First-principles data

- rhombohedral CaSb$_2$ZrO$_6$ (space group R3): MACE-MPA-0 (machine-learned potential) formation energy -2.40 eV/atom
- monoclinic Ba$_2$SrGa$_2$O$_6$ (space group C2/m): SevenNet-0 (machine-learned potential) formation energy -2.32 eV/atom
- trigonal BaCaAg$_2$P$_2$ (space group P-3m1): DFT-PBEsol formation energy -0.78 eV/atom
- BeCN2 (space group I-4m2), +4.5% biaxial strain in the (001) plane: PET-OMat-S (machine-learned potential) atomic volume 10.3 Å3/atom
- Pb₂HgSnTe₄ (space group P4mm): DFT (LDA) formation energy -0.25 eV/atom
- hexagonal Li$_3$Ru (space group P6$_3$/mmc), cell parameters taken from Mg$_3$Ru: HSE03 calculated band-gap energy 0.00 eV
- CsK2TlCl4 (space group P2/m): DFT (LDA) formation energy -1.85 eV/atom
- monoclinic MgZn$_2$CdTe$_4$ (space group Pm): RS-DDH calculated band-gap energy 2.02 eV
- tetragonal ZrTiGe$_2$Sb$_2$ (space group P4mm): PET-MAD-S 1.6 (machine-learned potential) elastic stiffness c44 79.20 GPa, Poisson's ratio ν$_H$ in the Hill approximation 0.183, longitudinal wave velocity of the polycrystalline aggregate 5.022 km s⁻¹, shear sound speed (polycrystalline) 3.127 km s⁻¹, Debye temperature (elastic) 377.7 K
- Sn3S2I2 (space group C2/m): DFT-r2SCAN calculated band-gap energy 1.02 eV
- triclinic Ba$_3$As$_3$P$_3$N$_8$O$_6$ (space group P1): DFT (LDA) effective mass of electrons 0.55 m_0
- monoclinic Hg$_2$MoWO$_8$ (space group C2): r²SCAN+D3(BJ) atomic volume 13.5 Å3/atom
- orthorhombic ZrFe$_3$Co$_2$ (space group Imm2): MACE-MPA-0 (machine-learned potential) formation energy -0.15 eV/atom
- rhombohedral Pb$_2$SeBr$_2$ (space group R-3m): GLLB-SC orientationally averaged effective hole mass (harmonic average) 0.573 m_0
- TiSiC2 (space group P3m1), at 12 GPa: DSH calculated band-gap energy 1.87 eV
- orthorhombic YAgSe$_2$ (space group Pmm2): MS0 formation energy -1.21 eV/atom